DFT-r2SCAN predicts that tetragonal Ru₂SrAs₂ in #139 has a mass per unit volume of 7.34 g/cm^3, a ΔE vs. competing phases of -117 meV per atom, a cohesive energy of 4.79 eV atom⁻¹ and a N(EF) of 0.33 per eV per atom.
r2SCAN+rVV10 predicts that orthorhombic Al₂Ba₃P₄ in #62 has a formation energy per atom of -1.2 eV atom⁻¹.